Computed values

## Si32C16O48H32 model of organosilicate glass (SiCOH) in which one bridge in four is CH2, reaction Si-C + H2S → Si-SH + H-C of one molecule with one Si-C bond, attack on Si bonded to 2 O and 2 C, cleaving one 1.85 Å bond to C that carries 2 H and 2 Si, at 106°, 111° and 114° to that bond, site chosen for low TS energy
transition-state theory on r²SCAN+rVV10 results
remark: not checked against measurements; the glass is a bond-switching model; no tunnelling or back reaction
base-10 logarithm of the ZPE-inclusive rate prefactor in s⁻¹ at 25 °C: 12.7
log10 of the rate constant in s⁻¹ from the pre-reaction complex at 400 °C: -5.5
lg r at 400 °C (reaction frequency r per bond in s⁻¹, gas uptake equilibrated at 1 bar): -8.3
base-10 logarithm of the ZPE-inclusive rate prefactor in s⁻¹ at 400 °C: 12.2
log10 of the rate constant in s⁻¹ from the pre-reaction complex at 900 °C: 1.9
lg r at 900 °C (reaction frequency r per bond in s⁻¹, gas uptake equilibrated at 1 bar): -2.3

## LaF3 (0001) surface, ligand transfer F* + AlCl(CH3)2 → Cl* + AlF(CH3)2, which hands Cl to a top La atom (originally bonded to 9 F; already with 2 Cl in place of as many F), 1.33 nm² surface cell
transition-state theory on ωB97M-V//r²SCAN+rVV10 results
remark: r2SCAN+rVV10 missed its lab check on barriers; a higher saddle may lie on the way; a lower path may exist; the products lie above the transition state; the saddle may be that of another motion
log10 k (k in s⁻¹) at 150 °C, starting from the adsorbed state: 6.2
log10 k (k in s⁻¹) at 250 °C, starting from the adsorbed state: 7.4
log10 k (k in s⁻¹) at 350 °C, starting from the adsorbed state: 8.3

## adsorbate-free GaN(10-10), ordered monolayer of the amine C12H27N (R-NH2 → RNH2*, R = dodecyl), 4.06 × 10¹⁴ molecules/cm², 2 per cell
optB88-vdW on rev-vdW-DF2 geometries results
remark: this kind of calculation missed its lab check; such changes were mostly too negative; protons moved, so the layer isn't quite the equation's product
vacuum level shift ΔE_vac on coating, excluding band bending: -1.83 eV

## one Zr atom on a free-standing trigonal-prismatic (1H) MoTe2 monolayer lacking one Te atom in the upper face and the Te atom directly beneath it
r²SCAN+rVV10 results
remark: this method missed its lab check; at its deepest site the atom has taken the place of one Mo, which it pushed off
depth of the deepest binding site below the free-atom energy (positive if bound): 6.26 eV
adsorption energy at the most stable site relative to bulk Zr, negative if more stable than the bulk: -0.30 eV
energy of the most strongly bound site measured from the adatom state on the pristine sheet: -4.01 eV

## TiN(111), with a full layer of O in the places of the next N, and H on one O in three, band of the antisymmetric Ti-O stretch of O bonded to Si and three Ti (2 modes per cell) at the reacting site after the step O-H* + SiMe3(NMe2) → O-SiMe3* + HNMe2, 0.9 nm² cell
rev-vdW-DF2 results
remark: such values missed their lab check in r2SCAN+rVV10; an idealized termination; the product may have lower forms; less sure, as it couples to atoms that were held
harmonic vibrational frequency (intensity-weighted average): 384 cm⁻¹

## H:Si(100)-2×1 with both atoms of every dimer singly terminated, reaction Si-H* + SiH3Me → Si-SiH2Me* + H2 (ligand exchange on a hydrogen-ended surface), 1.18 nm² supercell
r²SCAN+rVV10 results
remark: not checked against measurements; a lower path may exist
barrier height ΔE‡ referenced to the adsorbed reactant state: 2.42 eV
E(TS) − E(separated reactants): 2.20 eV
overall barrier for reaction and desorption, taken as the largest uphill energy difference from any earlier to any later state: 2.42 eV

## the reaction BBr2* → BBr* + Br* on W(110)
r²SCAN+rVV10//rev-vdW-DF2 results
remark: not checked against measurements
reaction energy for separately adsorbed reactants and products: -1.28 eV

## zinc-blende ZnS (F-43m), vacancy of S, net spin 1 μB at charge +1 and 0 μB at charge 0
DD-r²SCAN results
remark: one charge is never the lowest (negative U)
mass-weighted lattice relaxation ΔQ between the +1 and 0 charge states: 10.11 amu^½ Å
ΔR_max between charge states +1 and 0: 0.66 angstrom

## beta-gallium oxide (C2/m, #12), vanadium atom occupying a Ga lattice site, charge +1, spin 1/2, on the Ga site with 6 O at a mean 2.00 Å, about Cs symmetry, nucleus: Ga with 4 O at 1.82 to 1.87 Å, 3.32 Å from the atom with the most spin, mean of 2 alike
r²SCAN on HSE06 geometries results
remark: the isotropic part lacks core polarization; in a test radical the isotropic part was over 25% off the all-electron value
⁶⁹Ga isotropic hyperfine coupling: 63.0 MHz
dipolar hyperfine coupling T(⁶⁹Ga) (A∥ = A_iso + 2T): 2.40 MHz

## beta-silicon nitride, interstitial Ir, charge 0, spin 1/2, about C1 symmetry, nucleus: Si with 4 N at 1.74 to 1.82 Å and 1 Ir at 2.34 Å, 2.34 Å from the atom with the most spin
PBEsol on HSE06 geometries results
remark: the isotropic part lacks core polarization
isotropic HFCC of ²⁹Si: 10.5 MHz
²⁹Si dipolar hyperfine coupling T (A∥ = a_iso + 2T): -0.54 MHz

## LaCl3(10-10), reaction La(NMe3)* + 3 Cl* → La vacancy + LaCl3(NMe3)(g) at a top La atom (originally bonded to 8 Cl), 1.96 nm² cell
r²SCAN+rVV10 results
remark: not checked against measurements
desorption energy (E_des) of the etch product: 4.45 eV

## hydroxylated monoclinic ZrO2(-111), with 4.5 bridging OH per nm², C atom (bonded to 2 H and 2 C) of intact adsorbed (3-aminopropyl)triethoxysilane, coverage 0.75 per nm²
r²SCAN+rVV10 results
remark: a bond of the surface opens
shortest C–H bond: 1.09 angstrom
longest C–H bond: 1.10 angstrom
C-C bond length (min): 1.52 angstrom
max. C-C bond distance: 1.53 angstrom
z − z(top heavy atom of the adsorbate-free surface): 3.3 angstrom

## P_Ru in a-Ru50Zr50, average over sites
r2SCAN results
remark: this method missed its lab check; a learned potential made the glass; sites were chosen for an easy hop of the host's atom
activation energy of the vacancy hop relative to that of Ru itself (difference in barriers minus vacancy binding): -0.36 eV

## amorphous In-Zn oxide (In:Zn = 1:5), Zn atom (bonded to 4 O; to 5 O without the defect; 2.55 Å from the defect) at an O vacancy holding one H (charge +1; as H on metal; the missing O was bonded to 4 Zn; nearest metals Zn at 1.9 Å, Zn at 2.0 Å, Zn at 2.0 Å, Zn at 2.6 Å and In at 3.0 Å)
HSE06 on r²SCAN geometries results
remark: such values missed their lab check; a learned potential made the glass
⁶⁷Zn NMR quadrupolar coupling parameter C_Q: -20.2 MHz

## clean InN(0001) 2x2, In adatom model, reaction GeH4(g) → GeH3* + H* (dissociative adsorption; GeH3 goes to the In rest atom and H to the In adatom) at an adatom and the nearest rest atom (bare In and bare In), 1.30 nm² surface cell
RPBE//r²SCAN+rVV10 results
remark: not checked against measurements; its electronic state is in doubt; the path was followed in a higher electronic state
reaction energy from separated reactants to product: -0.62 eV

## aluminum nitride, B–C defect pair (B_{Al}–C_{N}), charge +2, spin 1/2, about Cs symmetry, nucleus: Al with 4 N at 1.88 to 1.93 Å, 4.97 Å from the atom with the most spin, mean of 2 alike
r²SCAN on HSE06 geometries results
remark: the isotropic part lacks core polarization
²⁷Al Fermi contact coupling A_iso: 5.03 MHz
²⁷Al anisotropic hyperfine constant b (A∥ = a + 2b): 0.61 MHz